First-principles data

r²SCAN gives Cu69Hf31 amorphous alloy (remark: a learned potential made the glass; not converged) an absolute Seebeck coefficient at 300 K of 1.5 uV/K. r²SCAN gives Ta53Zr47 amorphous alloy (remark: a learned potential made the glass; some cells are partly ordered; not converged) an absolute Seebeck coefficient at 300 K of 2.5 uV/K. r²SCAN gives W71Zr29 amorphous alloy (remark: a learned potential made the glass; some cells are partly ordered; not converged) an absolute Seebeck coefficient at 300 K of 1.2 uV/K. r²SCAN gives a-B40Ni50W10 (remark: a learned potential made the glass; not converged) an absolute Seebeck coefficient at 300 K of 1.9 uV/K. r²SCAN gives Mo72Ti16Y12 amorphous alloy (remark: a learned potential made the glass; some cells are partly ordered; not converged) an absolute Seebeck coefficient at 300 K of 0.1 uV/K. r²SCAN gives Zr36Ir26Cu21Ta17 amorphous alloy (remark: a learned potential made the glass; not converged) an absolute Seebeck coefficient at 300 K of 1.2 uV/K. r²SCAN gives Cu50Hf50 amorphous alloy (remark: a learned potential made the glass; not converged) an absolute Seebeck coefficient at 300 K of 3.4 uV/K. r²SCAN gives Ni64Zr19Ti17 amorphous alloy (remark: a learned potential made the glass; some cells are partly ordered; not converged) an absolute Seebeck coefficient at 300 K of 0.3 uV/K. r²SCAN gives Ni66Hf28Si6 amorphous alloy (remark: a learned potential made the glass; not converged) an absolute Seebeck coefficient at 300 K of 1.8 uV/K. r²SCAN predicts that Ta76Mo19Ni5 amorphous alloy (remark: a learned potential made the glass; some cells are partly ordered; not converged) has an absolute Seebeck coefficient at 300 K of 3.7 uV/K. r²SCAN predicts that Cu57Ta37Zr6 amorphous alloy (remark: a learned potential made the glass; the alloy has partly unmixed; not converged) has an absolute Seebeck coefficient at 300 K of 2.9 uV/K. r²SCAN predicts that amorphous Ta48Ti31Ni21 (remark: a learned potential made the glass; not converged) has an absolute Seebeck coefficient at 300 K of 3.8 uV/K. r²SCAN predicts that amorphous Al75Y13.3Ni11.7 (remark: a learned potential made the glass; not converged) has an absolute Seebeck coefficient at 300 K of -0.1 uV/K. r²SCAN predicts that Mo59Nb25Ti16 amorphous alloy (remark: a learned potential made the glass; some cells are partly ordered; not converged) has an absolute Seebeck coefficient at 300 K of 2.7 uV/K. r²SCAN predicts that Ta62Cu23Ir8Pt7 amorphous alloy (remark: a learned potential made the glass; some cells are partly ordered; not converged) has an absolute Seebeck coefficient at 300 K of 2.0 uV/K. r²SCAN gives Ti60Zr40 amorphous alloy (remark: a learned potential made the glass; some cells are partly ordered; not converged) an absolute Seebeck coefficient at 300 K of 2.7 uV/K. r²SCAN gives amorphous Ti60Si40 (remark: a learned potential made the glass; not converged) an absolute Seebeck coefficient at 300 K of 0.6 uV/K. r²SCAN predicts that amorphous W57Si31Nb12 (remark: a learned potential made the glass; not converged) has an absolute Seebeck coefficient at 300 K of -3.1 uV/K. r²SCAN gives amorphous Ni66Si34 (remark: a learned potential made the glass; not converged) an absolute Seebeck coefficient at 300 K of 2.6 uV/K. r²SCAN predicts that Zr73W27 amorphous alloy (remark: a learned potential made the glass; not converged) has an absolute Seebeck coefficient at 300 K of 1.1 uV/K. r²SCAN predicts that W50B27Ta15Si8 amorphous alloy (remark: a learned potential made the glass; not converged) has an absolute Seebeck coefficient at 300 K of 1.3 uV/K. r²SCAN gives amorphous Cu31Zr27Zn26Si16 (remark: a learned potential made the glass; some cells are partly ordered; not converged) an absolute Seebeck coefficient at 300 K of 1.4 uV/K. r²SCAN predicts that a-B40Mo31W19Si10 (remark: a learned potential made the glass; not converged) has an absolute Seebeck coefficient at 300 K of -4.1 uV/K. r²SCAN gives amorphous W70Si30 (remark: a learned potential made the glass; not converged) an absolute Seebeck coefficient at 300 K of -1.8 uV/K.